Compound; Space group; Case; Functional; Remark; Substitution energy [eV]
Ba2GeSe4; P21/m; Pb substituting for Ge, 1 in 4; r2SCAN; -; 1.11
Sr4Mg3; Cmmm, No. 65; Li_Mg defect, 1-in-12 replacement; PET-OMat-S (machine-learned potential); -; 0.18
CoCuAl2; Fm-3m, No. 225; Zn_Cu defect, 1-in-8 replacement; LDA; doubtful; 0.69
GeSi2; P-3m1; Sb substituting for Ge (next to 4 Ge), 1 in 16; PET-MAD-S 1.6 (machine-learned potential); -; 0.81
Ga2S3; I41md, No. 109; Ge_Ga defect, 1-in-16 replacement; PBEsol; -; 1.92
rhombohedral LaAlO3; -; Na_La defect, 1-in-8 replacement; TM; doubtful: it includes the strain energy of another functional's geometry; 8.10
ordered Hf0.5Zr0.5Ir3; P4/mmm, No. 123; Ti_Zr defect, 1-in-4 replacement; PBEsol; -; 0.15
Hf5Zr2C3N4; Cm, No. 8; O_N defect (site 3 of 4), 1-in-12 replacement; MACE-MPA-0 (machine-learned potential); -; -1.68
FeAl; Pm-3m; Nb substituting for Al, 1 in 16; SevenNet-l3i5 (machine-learned potential); -; 0.19
PtCuAl; P-3m1, No. 164; Ni_Pt defect, 1-in-12 replacement; HSE06; -; 1.18
LaW2Si2C; P4/mmm; Al substituting for Si, 1 in 8; LDA; doubtful: it includes the strain energy of another functional's geometry; 0.67
Ga7P4As2Sb; R3m, No. 160; Si_Ga defect (site 3 of 7), 1-in-21 replacement; PET-OMAD-S (machine-learned potential); -; 0.85
A15-type V3Ge; -; As_V defect, 1-in-24 replacement; PBEsol; -; 0.26
Sn3Ge8Si3; P1, No. 1; In_Si defect (next to 4 Ge), 1-in-6 replacement; SevenNet-0 (machine-learned potential); -; 0.27
AgCd2GaS4; Pmn21; Ti substituting for Ga, 1 in 4; r2SCAN; -; -0.94
antiperovskite Sr3NBi; -; As_N defect, 1-in-7 replacement; HSE06; doubtful: it includes the strain energy of another functional's geometry; -0.08
Ti5Ge3; P63/mcm; Pt substituting for Ti (8-fold site), 1 in 20; HSE06; -; 0.85
MoRu5; Amm2, No. 38; Nb_Mo defect, 1-in-6 replacement; r2SCAN+SOC; doubtful: it includes the strain energy of another functional's geometry; -0.21
RhTaO4; P2/c, No. 13; Pt_Rh defect, 1-in-4 replacement; PBEsol; -; 1.67
Ca4Bi2O; I4/mmm, No. 139; Se_Bi defect, 1-in-10 replacement; N12; doubtful: it includes the strain energy of another functional's geometry; -0.78
LuBi2O4At; P4/mmm, No. 123; Pb_Bi defect, 1-in-8 replacement; PBEsol; -; 0.76
BaCu3S3; R-3, No. 148; P_S defect, 1-in-12 replacement; r2SCAN; -; 1.42
Ca2IrRh3; R-3m, No. 166; Mn_Ir defect, 1-in-4 replacement; mBEEF; doubtful: it includes the strain energy of another functional's geometry; -0.27
TiNb3Co7Cu; R3m, No. 160; Ag_Cu defect, 1-in-4 replacement; PBEsol; -; 1.43
Ta5Si3; Fmmm, No. 69; Ag_Ta defect (11-fold site), 1-in-20 replacement; r2SCAN; -; 2.85
Nb3B4; C2/m, No. 12; In_Nb defect (7-fold site), 1-in-15 replacement; r2SCAN; -; 3.99
Pd2Cu2Sn; C2/m, No. 12; Ni_Pd defect, 1-in-12 replacement; r2SCAN; -; 0.68
HfGeSi2O8; Cmm2, No. 35; N_O defect (next to 1 Ge, 1 Hf and 1 Si), 1-in-16 replacement; PBEsol; -; 4.78
Cd4GeSe6; Cc; Li substituting for Cd (site 2 of 4), 1 in 16; HSE06; doubtful: it includes the strain energy of another functional's geometry; 0.56
Sn3Te; P4/mmm, No. 123; Sb_Sn defect (next to 4 Sn and 2 Te), 1-in-24 replacement; PBEsol; -; 0.14
ScZrBi; I4/mmm, No. 139; Ta_Zr defect, 1-in-10 replacement; WC; doubtful: it includes the strain energy of another functional's geometry; 0.89
Sc2GaAl3N6; P3m1, No. 156; S_N defect (site 5 of 6), 1-in-24 replacement; r2SCAN; doubtful: it includes the strain energy of another functional's geometry; 2.97